Simulation summary

- YbBi₂O₄Br (P4/mmm): DFT (PBEsol) non-f band gap (PBEsol, valence from the Hubbard-I limit) 1.4 eV
- CeMgGa (P-62m): DFT (PBEsol) non-f band gap (PBEsol, valence from the Hubbard-I limit) 0.0 eV
- YbPO4 (I41/a): DFT (PBEsol) non-f band gap (PBEsol, valence from the Hubbard-I limit) 5.8 eV
- europium(III) borate (EuBO₃) (R3m): DFT (PBEsol) non-f band gap (PBEsol, valence from the Hubbard-I limit) 3.9 eV
- TmIn₂Sn (P4/mmm): DFT (PBEsol) non-f band gap (PBEsol, valence from the Hubbard-I limit) 0.0 eV